DFT results

crystal & symmetry & functional & sizes of spin moments (with spin-orbit coupling, Pu) [μB] & net spin moment (with spin-orbit coupling) [μB per formula unit] \\
\hline
CsHg2PuBr8 & P-1 & r²SCAN+rVV10 & 4.62 & 4.86 \\